Calculated properties

At the PBE level, D03 Fe3Ga (#225) shows a maximum atom-resolved spin moment of 2.392 μB. Experimentally, it has an ordered moment of 1.5 μB (for Fe, 298 K, site A).
According to PBE, CaMg2Sb2 (#164) (uniaxial [11-20] strain of +1%, laterally clamped) has a lowest optical-branch frequency at the BZ center (negative for an imaginary mode) of 73.79 cm^-1, a mean high-frequency relative permittivity of 10.70 and an orientationally averaged refractive index in the long-wavelength limit of 3.272.
At the PBE level, stishovite (SiO2) (P42/mnm) shows a Hill-averaged shear modulus GH of 203.6 GPa, a Hill-averaged Young's modulus of 488.5 GPa, a C11 of 394.9 GPa, a C13 of 175.4 GPa and a C33 of 693.7 GPa. In the lab, SiO2 (P42/mnm) shows a shear modulus of 220 GPa (stishovite, 298 K, Voigt-Reuss-Hill average), a Young's modulus of 536.2 GPa (stishovite), a C11 of 466 GPa (stishovite, Brillouin scattering), a C13 of 203 GPa (stishovite (rutile structure), 298 K) and a C33 of 776 GPa (stishovite (rutile structure), 298 K).
According to LAK, N3V2Zr (#139) (same cell size and shape as ZrTi2N3) has a near-Fermi-level density of states (DOS, window half-width ≈ 0.2 eV) of 0.654 states/eV per atom.
At the PBE+D3(BJ) level, Ag5InSn2 (#25) (at 2 gigapascals) shows a near-Fermi-level density of states (DOS, window half-width ≈ 0.2 eV) of 0.282 states/eV per atom.
At the PET-OMat-S (machine-learned potential) level, Zr2CoNiIn (Cmmm) shows a ΔEf of -0.5 eV/atom.
At the PBEsol level, CMg3Te (#221) (remark: doubtful) shows a static dielectric constant of 28.
According to PBEsol, CoGa2Mn (#139) (uniaxial strain ∥ [001]: -1.5%) has a lattice parameter a of 3.898 Å, a unit-cell parameter c of 6.507 Å, a D_calc of 8.509 g/cc, an average distance from each atom to its closest neighbor of 2.539 Å, a shortest Co–neighbor distance in the first coordination shell of 2.539 Å and a longest Co–neighbour distance in the first coordination sphere of 2.756 Å.
According to PBEsol, an ultrathin sheet of NbSSe (remark: without LO-TO splitting) has a maximum zone-center phonon frequency (no LO-TO splitting) of 373 cm^-1.
According to HSE06, AlGaIn2P4 (#156) has a calculated Eg^dir of 1.474 eV.
At the PBE level, K2NbO6Ta (#99) shows a lattice parameter a of 4.012 Å, a unit-cell parameter c of 8.218 Å, a D_calc of 5.625 g/cc and an average distance from each atom to its closest neighbor of 2.119 Å.
At the PBE level, AgCo2Ir (#123) (remark: doubtful: it includes the strain energy of another functional's geometry) shows a ΔEf of 0.4 eV/atom.